{"formula": "free-standing SnO2 in the rutile structure (P42/mnm, (110) slab, thickness = 6 cation layers)", "case": "2x1 cell, bare film, Zn-doped at 1 Sn sites with 1 O vacancy, cell area 43 Å², dopants in the 2nd cation layer", "xc": "PBEsol on r2SCAN+rVV10 geometries", "remark": "the same calculation in r2SCAN+rVV10 missed its lab check", "segregation energy from the film center, negative if favorable [eV per Zn]": -0.055}
{"formula": "a free-standing (-111) film of 6 cation layers cut from monoclinic (P21/c) Hf0.5Zr0.5O2", "case": "Hf and Zr in alternate planes, bare, doped with 1 Zn for Hf and 1 O vacancy per 44 Å² cell, dopants in the outermost cation layer", "xc": "LDA on r2SCAN+rVV10 geometries", "remark": "the same calculation in r2SCAN+rVV10 missed its lab check", "segregation energy from the film center, negative if favorable [eV per Zn]": -1.929}